* Al3Ir3Zr2HfMg3 (space group Imm2, #44): PET-OMAD-S (machine-learned potential) shear modulus (Hill average) 48.56 GPa, Young's modulus (Hill average) 130.7 GPa, highest zone-centre vibration of the computed cell 357.4 cm⁻¹, energy of mixing from MgZrIrAl and MgHfIrAl in the F-43m structure -0.956 meV/atom, Poisson's ratio (Hill average) 0.346, longitudinal speed of sound in a polycrystal 4.726 km/s